First-principles data

compound	symmetry	system	theory	result
Heusler Co2MnGa	Fm-3m, no. 225	+1.2% biaxial strain in the (001) plane	DFT (PBEsol)	cell volume per atom 11.3 Å3/atom
Cd1 Hg1 Se2	P3m1, no. 156	-	DFT (PBEsol)	cell volume per atom 28.7 Å3/atom
O8 Sn1 Ti3	P2, no. 3	+0.75% uniaxial strain along [100]	DFT (r2SCAN)	calculated lowest direct bandgap 2.981 eV
V2CrFe	Fm-3m	-	PET-OMAD-S (machine-learned potential)	cell volume per atom 11.6 Å3/atom